Ni1 O6 Sr2 Te1 (I4/m) | DFT (PBE) | highest spin magnetic moment among all atomic sites: 1.568 μB
La1 Si8 Sr3 (R32), Ge on the Si site (Ge(Si)) (site 1 of 2), site fraction 1/16 | r2SCAN meta-GGA | a: 9.244 Å | lattice constant c: 11.32 Å | average bond length at the dopant site (3 nearest neighbors): 2.463 Å | relative variation of the volume per atom: 0.613 %
B1 scandium mononitride(110) surface, 9.6 Å thick film | DFT (PBE) | E_surf: 2.6 J/m^2
C6 Hf1 In3 Zr2 (Pm) | DFT (PBEsol) | theoretical density: 8.216 g/cm^3 | mean NN distance: 2.319 Å | a: 5.650 Å | b-axis length: 3.381 Å | lattice constant c: 8.228 Å | lattice angle β of the conventional cell: 91.51 degrees
N3 Sc2 Y1 (I4/mmm) | r2SCAN meta-GGA (remark: without LO-TO splitting) | highest-frequency Γ mode without LO–TO splitting: 604 cm^-1
Pt3 S1 Se3 Te2 (P3m1) | DFT (PBE) | density of states within about 0.4 eV of the Fermi energy: 0.304 states/eV per atom
Cr1 Li1 S1 Se1(11-20) surface (R3m), 7.2 Å thick film | r2SCAN meta-GGA (remark: doubtful: it includes the strain energy of another functional's geometry) | E_surf: 0.9 J/m^2
Cr1 In2 O6 (P-31m) | DFT (PBEsol) | heat of formation: -1.4 eV per atom
galena (lead(II) sulfide) (Fm-3m), (001)-oriented surface, 8.8 Å thick film | DFT (PBEsol) | E_vac − E_CBM: 3.6 eV [measured: PbS (Fm-3m): electron affinity = 4.6 eV (300 K)]
Al4Sb2AsP (P-42m) | DFT (PBE) | a: 5.916 Å | lattice constant c: 5.932 Å
Al4 La1 Ti1(11-20) surface (P6/mmm), 8.9 Å thick film | PET-OMAD-S (machine-learned potential) | E_surf: 1.0 J/m^2
Hf3 Se4 Te2 (P-3m1), Br on the Te site (Br(Te)), site fraction 1/8 | DFT-LDA (remark: doubtful: it includes the strain energy of another functional's geometry) | substitutional energy: -1.2 eV